Calculations on α-Ta2C in P-3m1 with GGA-PBE yield a mean density of states in a window of roughly ±0.2 eV centred on EF of 0.232 states/eV per atom and an average band velocity magnitude at EF of 4.225 10⁵ m/s.